DD-PBE0 gives Hf2CN4 [P-3m1, trigonal] (+1% uniaxial strain along [0001]) a theoretical E_gap of 3.55 eV.

r2SCAN+D3(BJ) gives alpha-O [C2/m, monoclinic] a theoretical E_gap of 2.37 eV.

r2SCAN predicts that Sc2HfP2 [Immm] has a theoretical E_gap of 0.00 eV.

HISS+SOC gives Sc6As2PSe3 [C2/m, monoclinic] a theoretical E_gap of 0.00 eV.

HISS gives InGa2AlN2P2 [Pm, monoclinic] a theoretical E_gap of 0.32 eV.

PBEsol predicts that LaAgSi2 [Cmcm, orthorhombic] has a theoretical E_gap of 0.00 eV.

r2SCAN predicts that TiCu2Ga [F-43m, cubic] has a theoretical E_gap of 0.00 eV.

DD-RSH-CAM+SOC gives TlGa3O4Cl4 [Fmm2, orthorhombic] a theoretical E_gap of 5.09 eV.

HSE12s predicts that hexagonal La2O3 has a theoretical E_gap of 5.46 eV. Experimentally, it has a band gap of 6.0 eV.

PBEsol+DMFT gives FePd [I4_1/amd, tetragonal] a theoretical E_gap of 0.00 eV.

optB88-vdW predicts that Hg5S2Se3 [R3m] has a theoretical E_gap of 0.00 eV.

rSCAN predicts that Mg3Al [Pm-3m, cubic] has a theoretical E_gap of 0.00 eV.

evGW0@r2SCAN predicts that MgCdSe2 [P21/m] has a theoretical E_gap of 2.17 eV.

HSE06 gives CsCu2BiCl6 [R-3] (-3% uniaxial strain along [0001], other dimensions held) a theoretical E_gap of 3.51 eV.

HSE06 predicts that K2PtP2 [Cmcm, orthorhombic] has a theoretical E_gap of 1.54 eV.

HSE06 gives Zr3AgZn2 [P4/mmm, tetragonal] (+1.6% biaxial strain in the (001) plane, other dimensions held) a theoretical E_gap of 0.00 eV.